Calculated properties

Task: estimate the r2SCAN result for WTi2MgPb4O12 in Pmm2.
Answer: calculated band gap 2.5 eV

Task: estimate the r2SCAN0 result for Bi8Ag7CsF32 in I4/mmm.
Answer: calculated band gap 4.9 eV

Q: What does HSE06 give for ZrHf2Se6 in P-31m?
A: The calculated band gap is 1.1 eV.

Task: estimate the HSE06 result for chalcopyrite CdSiAs2.
Answer: calculated band gap 1.5 eV
Experiment gives it a band gap of 1.6 eV (chalcopyrite, 298 K).